Computed values

Q: What does r2SCAN give for a Ga atom (bonded to 5 O; to 4 O without the defect; 3.15 Å from the defect) at an O vacancy holding one H (charge +1; as H on metal; the missing O was bonded to 3 Ga; nearest metals Ga at 1.7 Å, Ga at 2.7 Å, Ga at 2.8 Å, Ga at 3.1 Å and Ga at 3.4 Å) in a-GaZnO (Ga:Zn = 5:1) (remark: not checked against measurements; a learned potential made the glass; without the cell's charged background, about 0.2 eV higher per unit of positive charge; with the core hole its sign may differ)?
A: The Ga 1s BE shift (initial state only) vs. mean Ga BE of the defect-free film is -0.14 eV and the defect-induced initial-state shift in the Ga 1s binding energy of the same atom is 0.05 eV.

Task: estimate the r2SCAN result for a Ga atom (bonded to 5 O; to 4 O without the defect; 3.71 Å from the defect) at interstitial H (charge -1; as H on metal; nearest metals Ga at 1.5 Å, Ga at 2.6 Å, Ga at 2.8 Å, Ga at 3.1 Å and Zn at 3.1 Å) in amorphous Ga-Zn oxide (Ga:Zn = 2:1) (remark: not checked against measurements; a learned potential made the glass; usually not the lowest form at this charge; includes a lasting rearrangement of the glass; without the cell's charged background, about 0.2 eV higher per unit of positive charge; with the core hole its sign may differ).
Answer: Ga 1s BE shift (initial state only) vs. mean Ga BE of the defect-free film 0.07 eV and defect-induced initial-state shift in the Ga 1s binding energy of the same atom -0.30 eV

Task: estimate the r2SCAN result for a Ga atom (with a share of the trapped electrons; neighbours O at 1.88, 1.90, 2.05 and 2.14 Å; nearest metal Ga at 2.44 Å; 3.93 Å from the defect) at an O vacancy holding one H (charge -1; as H on metal; the missing O was bonded to 1 In, 2 Ga and 1 Zn; nearest metals Ga at 1.7 Å, Zn at 2.1 Å, In at 2.3 Å, Ga at 2.6 Å and Ga at 3.4 Å) in amorphous In-Ga-Zn-O (In:Ga:Zn = 1:4:1) (remark: not checked against measurements; a learned potential made the glass; metals trap two of the electrons, and in HSE06 such forms are almost never as stable as charge +1; includes a lasting rearrangement of the glass; without the cell's charged background, about 0.2 eV higher per unit of positive charge; with the core hole its sign may differ).
Answer: Ga 1s BE shift (initial state only) vs. mean Ga BE of the defect-free film -0.01 eV and defect-induced initial-state shift in the Ga 1s binding energy of the same atom -0.14 eV

Task: estimate the r2SCAN result for a Ga atom (bonded to 4 O; 3.08 Å from the defect) at an O vacancy holding two H (charge 0; as two H on metals; the missing O was bonded to 2 In and 2 Ga; nearest metals Ga at 2.2 Å, In at 2.3 Å, In at 2.4 Å, Ga at 2.5 Å and In at 3.4 Å) in amorphous In-Ga-Zn oxide (In:Ga:Zn = 2:3:1) (remark: not checked against measurements; a learned potential made the glass; with the core hole its sign may differ).
Answer: Ga 1s BE shift (initial state only) vs. mean Ga BE of the defect-free film 0.26 eV and defect-induced initial-state shift in the Ga 1s binding energy of the same atom 0.01 eV

Task: estimate the r2SCAN result for a Ga atom (neighbours O at 1.81, 1.83, 1.86 and 1.91 Å; nearest metal Zn at 2.88 Å) in amorphous In-Ga-Zn-O (In:Ga:Zn = 1:3:6) (defect-free quenched configuration #5) (remark: not checked against measurements; a learned potential made the glass).
Answer: Ga 1s BE shift (initial state only) vs. mean Ga BE of the defect-free film 0.19 eV

Task: estimate the r2SCAN result for a Ga atom (bonded to 4 O; 2.61 Å from the defect) at an O vacancy (charge 0; the missing O was bonded to 2 In and 1 Ga; nearest metals In at 1.7 Å, In at 1.9 Å, Ga at 2.6 Å, Ga at 3.1 Å and Ga at 3.4 Å) in amorphous In-Ga-Zn oxide (In:Ga:Zn = 3:2:1) (remark: not checked against measurements; a learned potential made the glass; with the core hole its sign may differ).
Answer: Ga 1s BE shift (initial state only) vs. mean Ga BE of the defect-free film 0.26 eV and defect-induced initial-state shift in the Ga 1s binding energy of the same atom 0.30 eV

Q: What does r2SCAN give for a Ga atom (with a share of the trapped electrons; neighbours O at 1.84, 1.90 and 1.93 Å; nearest metal Ga at 2.64 Å; 1.62 Å from the defect) at an O vacancy (charge 0; the missing O was bonded to 1 In and 3 Ga; nearest metals Ga at 1.6 Å, Ga at 1.7 Å, Ga at 2.3 Å, In at 2.7 Å and Ga at 3.2 Å) in a-InGaO (In:Ga = 1:2) (remark: not checked against measurements; a learned potential made the glass; with the core hole its sign may differ)?
A: The Ga 1s BE shift (initial state only) vs. mean Ga BE of the defect-free film is -0.22 eV and the defect-induced initial-state shift in the Ga 1s binding energy of the same atom is -0.01 eV.

Task: estimate the r2SCAN result for a Ga atom (bonded to 4 O; 3.84 Å from the defect) at an O vacancy (charge +2; the missing O was bonded to 4 Zn; nearest metals Zn at 2.2 Å, Zn at 2.5 Å, Zn at 2.6 Å, Ga at 3.3 Å and Ga at 3.6 Å) in amorphous In-Ga-Zn oxide (In:Ga:Zn = 1:1:2) (remark: not checked against measurements; a learned potential made the glass; without the cell's charged background, about 0.2 eV higher per unit of positive charge; with the core hole its sign may differ).
Answer: Ga 1s BE shift (initial state only) vs. mean Ga BE of the defect-free film -0.23 eV and defect-induced initial-state shift in the Ga 1s binding energy of the same atom 0.04 eV

Q: What does r2SCAN give for a Ga atom (neighbours O at 1.81, 1.82 and 1.93 Å; H at 1.60 Å; nearest metal Ga at 3.05 Å; 1.6 Å from the defect) at an O vacancy holding one H (charge +1; as H on metal; the missing O was bonded to 1 In, 1 Ga and 1 Zn; nearest metals Ga at 1.7 Å, In at 2.3 Å, Zn at 2.4 Å, In at 3.3 Å and Zn at 3.3 Å) in amorphous In-Ga-Zn-O (In:Ga:Zn = 2:1:2) (remark: not checked against measurements; a learned potential made the glass; without the cell's charged background, about 0.2 eV higher per unit of positive charge; with the core hole its sign may differ)?
A: The Ga 1s BE shift (initial state only) vs. mean Ga BE of the defect-free film is 0.50 eV and the defect-induced initial-state shift in the Ga 1s binding energy of the same atom is 0.45 eV.

Task: estimate the r2SCAN result for a Ga atom (with a share of the trapped electrons; neighbours O at 1.89, 1.89 and 2.06 Å; nearest metal Zn at 2.52 Å; 1.95 Å from the defect) at an O vacancy (charge 0; the missing O was bonded to 2 Ga and 1 Zn; nearest metals Zn at 1.5 Å, Ga at 1.9 Å, Ga at 2.4 Å, Zn at 3.2 Å and Zn at 3.4 Å) in a-GaZnO (Ga:Zn = 1:2) (remark: not checked against measurements; a learned potential made the glass; with the core hole its sign may differ).
Answer: Ga 1s BE shift (initial state only) vs. mean Ga BE of the defect-free film -0.01 eV and defect-induced initial-state shift in the Ga 1s binding energy of the same atom -0.21 eV

Q: What does r2SCAN give for a Ga atom (neighbours O at 1.82, 1.84 and 1.90 Å; H at 1.57 Å; nearest metal In at 3.04 Å; 1.57 Å from the defect) at an O vacancy holding one H (charge +1; as H on metal; the missing O was bonded to 2 In and 2 Ga; nearest metals In at 1.9 Å, Ga at 2.0 Å, In at 2.1 Å, Ga at 2.9 Å and Ga at 3.6 Å) in a-InGaO (In:Ga = 2:1) (remark: not checked against measurements; a learned potential made the glass; includes a lasting rearrangement of the glass; without the cell's charged background, about 0.2 eV higher per unit of positive charge; with the core hole its sign may differ)?
A: The Ga 1s BE shift (initial state only) vs. mean Ga BE of the defect-free film is 0.10 eV and the defect-induced initial-state shift in the Ga 1s binding energy of the same atom is 0.14 eV.

Task: estimate the r2SCAN result for a Ga atom (bonded to 4 O; 3.61 Å from the defect) at an O vacancy (charge 0; the missing O was bonded to 1 In and 2 Ga; nearest metals Ga at 1.5 Å, Ga at 1.8 Å, In at 2.9 Å, In at 2.9 Å and Zn at 3.2 Å) in amorphous In-Ga-Zn-O (In:Ga:Zn = 1:2:1) (remark: not checked against measurements; a learned potential made the glass; with the core hole its sign may differ).
Answer: Ga 1s BE shift (initial state only) vs. mean Ga BE of the defect-free film -0.10 eV and defect-induced initial-state shift in the Ga 1s binding energy of the same atom 0.11 eV

Task: estimate the r2SCAN result for a Ga atom (bonded to 4 O; 3.63 Å from the defect) (the lower in shift of 2 such) at an O vacancy holding one H (charge -1; as H on metal; the missing O was bonded to 3 Ga; nearest metals Ga at 1.6 Å, Ga at 1.8 Å, Ga at 2.5 Å, Ga at 3.4 Å and Ga at 3.6 Å) in a-InGaO (In:Ga = 1:5) (remark: not checked against measurements; a learned potential made the glass; metals trap two of the electrons, and in HSE06 such forms are almost never as stable as charge +1; without the cell's charged background, about 0.2 eV higher per unit of positive charge; with the core hole its sign may differ).
Answer: Ga 1s BE shift (initial state only) vs. mean Ga BE of the defect-free film -0.06 eV and defect-induced initial-state shift in the Ga 1s binding energy of the same atom -0.31 eV

Q: What does r2SCAN give for a Ga atom (with a share of the trapped electrons; neighbours O at 1.88, 2.00, 2.08 and 2.13 Å; nearest metal In at 2.86 Å; 1.88 Å from the defect) at an O vacancy holding one H (charge -1; as H on metal; the missing O was bonded to 2 In and 1 Ga; nearest metals In at 1.9 Å, Ga at 1.9 Å, In at 2.4 Å, Zn at 2.6 Å and Zn at 3.3 Å) in amorphous In-Ga-Zn-O (In:Ga:Zn = 2:1:3) (remark: not checked against measurements; a learned potential made the glass; it may ionize in a larger cell; metals trap two of the electrons, and in HSE06 such forms are almost never as stable as charge +1; without the cell's charged background, about 0.2 eV higher per unit of positive charge; with the core hole its sign may differ)?
A: The Ga 1s BE shift (initial state only) vs. mean Ga BE of the defect-free film is 0.13 eV and the defect-induced initial-state shift in the Ga 1s binding energy of the same atom is 0.26 eV.

Task: estimate the r2SCAN result for a Ga atom (bonded to 4 O; 3.24 Å from the defect) at an O vacancy holding one H (charge +1; as H on metal; the missing O was bonded to 1 Ga and 2 Zn; nearest metals Zn at 2.0 Å, Ga at 2.1 Å, Zn at 2.3 Å, Ga at 2.9 Å and Ga at 3.2 Å) in a-GaZnO (Ga:Zn = 1:1) (remark: not checked against measurements; a learned potential made the glass; without the cell's charged background, about 0.2 eV higher per unit of positive charge; with the core hole its sign may differ).
Answer: Ga 1s BE shift (initial state only) vs. mean Ga BE of the defect-free film 0.08 eV and defect-induced initial-state shift in the Ga 1s binding energy of the same atom 0.06 eV

Q: What does r2SCAN give for a Ga atom (bonded to 4 O; to 5 O without the defect; 3.47 Å from the defect) at an O vacancy holding one H (charge -1; as H on metal; the missing O was bonded to 3 In and 1 Zn; nearest metals In at 2.1 Å, In at 2.1 Å, In at 2.4 Å, Zn at 2.4 Å and Zn at 3.0 Å) in a-InGaZnO4 (remark: not checked against measurements; a learned potential made the glass; it may ionize in a larger cell; metals trap two of the electrons, and in HSE06 such forms are almost never as stable as charge +1; without the cell's charged background, about 0.2 eV higher per unit of positive charge; with the core hole its sign may differ)?
A: The Ga 1s BE shift (initial state only) vs. mean Ga BE of the defect-free film is 0.25 eV and the defect-induced initial-state shift in the Ga 1s binding energy of the same atom is -0.05 eV.